Calculated properties

InAs (space group F-43m) doped with 2.8×10²⁰ cm⁻³ Al occupying 1.56% of the In sublattice, periodic array of neutral dopants, at the undoped r2SCAN+rVV10 lattice, no spin-orbit coupling by r²SCAN (remark: not checked against measurements) → ratio of free-carrier concentration in the host bands to dopant concentration 0.00
P-4m2 phase of Si$_{3}$Ge with oxygen substituted for 2.08% of its silicon atoms (7.5×10²⁰ dopants per cm³), ordered alloy, periodic array of neutral dopants, site beside 2 Si and 2 Ge, at the undoped r2SCAN lattice, site symmetry mm2, no spin-orbit coupling by HSE06 on r²SCAN geometries (remark: not checked against measurements; one dopant per cell can't show mixed charge states) → ratio of free-carrier concentration in the host bands to dopant concentration 0.00
α-phase Ga$_{2}$O$_{3}$ (space group R-3c) with 6.25% of the Ga atoms replaced by Ce (2.6×10²¹ cm⁻³), periodic array of neutral dopants, at the undoped r2SCAN lattice, no spin-orbit coupling by HSE06 on r²SCAN geometries (remark: not checked against measurements; one dopant per cell can't show mixed charge states) → ratio of free-carrier concentration in the host bands to dopant concentration 0.00
beta-Ga$_{2}$O$_{3}$ (C2/m) containing 1.6×10²¹ selenium atoms per cubic centimeter in place of 4.17% of its gallium atoms, periodic array of neutral dopants, site beside 4 O, at the undoped r2SCAN lattice, site symmetry m, no spin-orbit coupling by HSE06 on r²SCAN geometries (remark: not checked against measurements; another form is close in energy, and other methods may prefer it; one dopant per cell can't show mixed charge states) → ratio of free-carrier concentration in the host bands to dopant concentration 0.00